DFT results

At the r2SCAN meta-GGA level, tetragonal Ta8BP3 [P422] shows a lattice parameter along the a axis of 5.937 Å, a unit-cell edge length c of 5.108 Å, a D_calc of 14.31 g/cm3 and an average nearest-neighbour interatomic distance of 2.519 Å. At the GGA-PBEsol level, tetragonal Mn2FeSi (manganese iron silicide) [I4/mmm] (remark: doubtful) shows a lattice parameter along the a axis of 3.903 Å, a unit-cell edge length c of 11.20 Å, a D_calc of 7.545 g/cm3 and an average nearest-neighbour interatomic distance of 2.385 Å. At the HSE06+D3 level, triclinic C10H6Br2N2O4 [P-1] (under 2 GPa pressure) shows a lattice parameter along the a axis of 4.759 Å, a b of 5.799 Å, a unit-cell edge length c of 10.13 Å, a D_calc of 2.348 g/cm3, an average nearest-neighbour interatomic distance of 1.222 Å and a shortest O–neighbor distance in the first coordination shell of 1.024 Å. According to HSE06 hybrid DFT, NaCdF3 [R3c] has a lattice parameter along the a axis of 5.768 Å, a unit-cell edge length c of 15.22 Å, a D_calc of 4.370 g/cm3, an average nearest-neighbour interatomic distance of 2.228 Å, a shortest Na–neighbor distance in the first coordination shell of 2.273 Å and a d_max from Na to its first coordination shell of 2.401 Å.